Computed values

formula; space group; functional; remark; formation energy [eV/atom]
Ti5Ir6Cu; Immm, no. 71; DFT-HSE06; -; -0.94
MnCoZrSi2; I-4m2, no. 119; DFT (LDA); doubtful; -0.74
Ta10Si6C; P-31m, no. 162; DFT-PBEsol; -; -0.68
Ag2TlNbO4; I-42m, no. 121; DFT (LDA); -; -1.47
CoNi3PtGe; P3m1, no. 156; MACE-MPA-0 (machine-learned potential); -; -0.09
In4AlAsSb4; R3m, no. 160; r2SCAN+SOC; doubtful: it includes the strain energy of another functional's geometry; -0.24
VMo3S7Se; Cm; r2SCAN+D3(BJ); -; -1.02
BaLuTe2Br; P4/mmm; DFT-r2SCAN; -; -1.84
Sc6Sn2C; P-3m1, no. 164; DFT-r2SCAN; -; -0.69
V3IrNi3Si5; R3m, no. 160; MACE-MPA-0 (machine-learned potential); -; -0.27
Sc3Cu4Si4; Immm, no. 71; DFT-r2SCAN; -; -0.65
MoAu7; P-6m2, no. 187; DFT-r2SCAN; -; 0.24